First-principles data

Formula; Space group; System; Method; Remark; Result
ordered Hg0.375Mg0.625S0.875Se0.125; P3m1, trigonal; -; DFT-r2SCAN; -; hole eff. mass (directional harmonic avg.) 0.464 m_e
C6H12N2PdS4; P-1; at 1.5 GPa; rev-vdW-DF2; -; hole eff. mass (directional harmonic avg.) 2.409 m_e
BaAl2HfO6; R-3, rhombohedral; -; DFT-PBEsol; doubtful; hole eff. mass (directional harmonic avg.) 2.072 m_e
β-silicon nitride; P63/m, hexagonal; -2.4% axial strain in the [0001] direction; DFT (LDA); -; hole eff. mass (directional harmonic avg.) 1.047 m_e
SnHg2ZnTe4; P-4m2, tetragonal; -; MGGAC; -; hole eff. mass (directional harmonic avg.) 0.742 m_e
HgGaBr4; P-1, triclinic; -; PBEsol+D3(BJ); -; hole eff. mass (directional harmonic avg.) 1.557 m_e
C2H6Hg; P21/c, monoclinic; pressurized to 1.5 GPa; r2SCAN+D3(BJ); doubtful; hole eff. mass (directional harmonic avg.) 1.668 m_e
C14H18Br2At2N2; P-1, triclinic; pressurized to 1.5 GPa; DFT-r2SCAN; doubtful; hole eff. mass (directional harmonic avg.) 1.749 m_e
CsH (cesium hydride); Pm-3m, cubic; +3% (111) biaxial strain; vdW-DF-C09; -; "hole eff. mass (directional harmonic avg.) 0.445 m_e; total energy per atom referenced to zero strain 4.196 meV per atom; mean in-plane stress σ∥ (positive = tensile) 0.824 GPa"
Cu2BiInSe4; I-42m, tetragonal; -; DFT-PBEsol; -; "hole eff. mass (directional harmonic avg.) 1.338 m_e; median of the energy distribution of optical transitions 2.696 eV"
Ga6PAs5; C2, monoclinic; +3% axial strain in the [100] direction; DFT-PBEsol; -; "hole eff. mass (directional harmonic avg.) 0.076 m_e; total energy per atom referenced to zero strain 6.160 meV per atom; tension-positive uniaxial stress 2.971 GPa"
hexagonal lithium peroxide; -; +1.5% axial strain in the [1-100] direction; DFT-HSE06; doubtful; hole eff. mass (directional harmonic avg.) 2.393 m_e
Na5HF4; C2/m, monoclinic; -; DFT-r2SCAN; doubtful; hole eff. mass (directional harmonic avg.) 3.244 m_e
SrTlO6Cl; P312, trigonal; -; MN15-L; doubtful; hole eff. mass (directional harmonic avg.) 6.529 m_e
Mg2HgCdSe4; P3m1; -; WC; -; hole eff. mass (directional harmonic avg.) 0.204 m_e
Li10SiP2Se12; P42mc, tetragonal; +0.5% axial strain in the [100] direction; DFT-HSE06; doubtful; hole eff. mass (directional harmonic avg.) 2.685 m_e
Sr2GeO2Se2; C2/m, monoclinic; -; DFT-PBEsol; -; hole eff. mass (directional harmonic avg.) 0.782 m_e
SbF3; P63/mmc; -; DFT (LDA); -; hole eff. mass (directional harmonic avg.) 1.698 m_e
C7H8N4Te; P21; at 3 GPa; r2SCAN+D3(BJ); doubtful: the cell isn't fully relaxed; hole eff. mass (directional harmonic avg.) 1.570 m_e
Rb2LiAuH6; I4/mmm, tetragonal; -1% axial strain in the [100] direction; DFT-PBEsol; doubtful; hole eff. mass (directional harmonic avg.) 0.761 m_e
Hf2PtSe4Te2; Cm, monoclinic; -; r2SCAN+D3(BJ); -; hole eff. mass (directional harmonic avg.) 0.392 m_e
KTlI2; R-3m; at 2 GPa; DFT-r2SCAN; -; hole eff. mass (directional harmonic avg.) 0.795 m_e
Pb3BeS4; P4/mmm, tetragonal; -; optB88-vdW; -; hole eff. mass (directional harmonic avg.) 0.253 m_e
HfCl4; P2/c; +2% biaxial strain in the (001) plane; DFT (LDA); doubtful; hole eff. mass (directional harmonic avg.) 1.747 m_e